formula	symmetry	system	functional	near-Fermi-level density of states (DOS, window half-width ≈ 0.2 eV) [states/eV per atom]
Cd2PtSn	Cmc2_1, #36	at the lattice parameters of Mg2PtSn	DFT-LDA	0.371